Calculated properties

Crystal	System	Method	Remark	Migration barrier of the pair of substitutional Bi and a vacancy on Cu sites (along [-101]) [eV]	Migration barrier of the pair of substitutional Bi and a vacancy on Cu sites (along [1-21]) [eV]
Bi diffusion along the coincidence interface between Cu (111) and Ru (0001)	heterointerface cell of 13:12 surface cells at 16.1°, Ru lattice strained to fit by -2.7% and -2.7%	GGA-PBEsol	the same calculation in r2SCAN missed its lab check; an idealized interface	1.26	1.26